crystal, space group, method, conduction-band density-of-states effective mass [m_e], conduction band effective density of states Nc at 300 K [cm⁻³], gap to the next-higher conduction band [eV], hole mass [m_e], valence-band density-of-states effective mass [m_e], effective DOS Nv (T = 300 K) [cm⁻³]
Sr2MgSe3, Pnma, r2SCAN+rVV10, 0.48, 8.3e+18, 0.13, 0.93, 1.0, 2.5e+19